First-principles data

When the surface reaction Ta(NH2)(HF)F4* → Ta(NH2)F4* + HF* on the N termination of ε-phase TaN(10-11) is calculated with harmonic transition-state theory on r2SCAN+rVV10//rev-vdW-DF2 (remark: the same calculation in rev-vdW-DF2 missed its lab check on barriers; the barrier may be far too high, as the path may not begin at the reactant's lowest pose; no saddle, as the path falls straight to the products; a reactant or product has no intact minimum), the log10 of the forward rate constant in s⁻¹ (200 °C) is 1.8, the log10 of the forward rate constant in s⁻¹ (300 °C) is 3.9 and the log10 of the forward rate constant in s⁻¹ (400 °C) is 5.4.